Simulation summary

[hybrid DFT (HSE06)] periclase (magnesium oxide), N dopant on an O site next to a Na dopant on a Mg site (N_O–Na_Mg), charge +1, spin 1/2, about Cs symmetry, nucleus: Mg with 5 O at 1.93 to 2.15 Å and 1 N at 1.97 Å, 1.97 Å from the atom with the most spin (remark: this charge is never the stable one; the isotropic part lacks core polarization): principal value of A(²⁵Mg) with the lowest magnitude = 1.81 MHz, intermediate-magnitude principal value of the ²⁵Mg hyperfine tensor = 2.68 MHz, ²⁵Mg principal hyperfine coupling constant of largest magnitude = 2.75 MHz
[hybrid DFT (HSE06)] β-silicon nitride, Mg dopant on a Si site next to a Si-on-N antisite defect (Mg_Si–Si_N), charge 0, spin 1/2, on the N site with 3 Si at a mean 1.73 Å, about Cs symmetry, nucleus: Mg with 3 N at 2.12 to 2.18 Å and 1 Si at 2.45 Å, part of the defect, 2.53 Å from the atom with the most spin (remark: the isotropic part lacks core polarization): principal value of A(²⁵Mg) with the lowest magnitude = -2.71 MHz, intermediate-magnitude principal value of the ²⁵Mg hyperfine tensor = 7.14 MHz, ²⁵Mg principal hyperfine coupling constant of largest magnitude = 7.90 MHz
[hybrid DFT (HSE06)] wurtzite aluminum nitride [P6_3mc], C dopant on a N site next to a Mg dopant on an Al site (C_N–Mg_Al), charge +1, spin 1/2, about C1 symmetry, nucleus: Mg with 3 N at 1.99 to 2.05 Å and 1 C at 2.37 Å, part of the defect, 2.37 Å from the atom with the most spin (remark: this charge is never the stable one; the isotropic part lacks core polarization): principal value of A(²⁵Mg) with the lowest magnitude = -2.94 MHz, intermediate-magnitude principal value of the ²⁵Mg hyperfine tensor = -2.98 MHz, ²⁵Mg principal hyperfine coupling constant of largest magnitude = -7.66 MHz
[hybrid DFT (HSE06)] beta-Ga2O3 [C2/m], Be on Ga's site next to Mg on Ga's site, charge -1, spin 1/2, on the Ga site with 4 O at a mean 1.84 Å and the Ga site with 6 O at a mean 2.00 Å, about C1 symmetry, nucleus: Mg with 6 O at 2.00 to 2.17 Å, part of the defect, 2.17 Å from the atom with the most spin (remark: the isotropic part lacks core polarization): principal value of A(²⁵Mg) with the lowest magnitude = 1.19 MHz, intermediate-magnitude principal value of the ²⁵Mg hyperfine tensor = 1.90 MHz, ²⁵Mg principal hyperfine coupling constant of largest magnitude = 1.91 MHz